SrPdH2 (R-3m, No. 166) / DFT-HSE06 / calculated energy band gap 1.43 eV
SnSi2 (I41/amd), -1.5% biaxial strain in the (001) plane / DFT-HSE06 / calculated energy band gap 0.67 eV